According to DFT (PBEsol), Mg2CdZnS4 (P-42m) has a bulk modulus B of 64 GPa.

At the DFT (PBEsol) level, CuSnSb2 (Cmmm, no. 65) (remark: without LO-TO splitting) shows a highest Γ-point phonon frequency of 204 cm-1.

At the HSE06 hybrid DFT level, Hf2Mn3Fe (R-3m, no. 166) ([0001] axis strained uniaxially by -1%) (remark: doubtful) shows a strain energy Es of 1.058 meV/atom and a σ (uniaxial, tension positive) of -2.189 GPa.

According to r2SCAN meta-GGA, Ga2Al2AsSb3 (R3m, no. 160) (in the Ga2Al2PSb3 lattice) has a mean nearest-neighbor separation of 2.566 angstrom and a ⟨d⟩ from the As site to its 4 NNs of 2.527 angstrom.

At the r2SCAN meta-GGA level, FrPdSe2 (Cmcm, no. 63) shows a V/N of 42.0 Å³/atom.

According to vdW-DF, VCuNi (P-6m2, no. 187) has a V/N of 12.6 Å³/atom.

According to DFT (PBEsol), AgZnAsO4 (I-4) (+0.75% biaxial strain in the (001) plane) has a strain energy Es of 0.328 meV/atom and a mean in-plane stress σ∥ (positive = tensile) of 0.478 GPa.

According to DFT (PBEsol), La2C2N4IBr (Pm, no. 6) has a GH of 36.50 GPa, a Hill-averaged Young's modulus of 94.34 GPa, a highest Gamma-point phonon wavenumber of the calculated cell of 2013 cm-1, an enthalpy of mixing ΔH_mix from the P21/m end members LaCN2Br and LaCN2I of 5.945 meV/atom, an isotropic Poisson ratio (VRH) of 0.292 and a polycrystalline longitudinal elastic wave velocity vl of 4.781 km/s.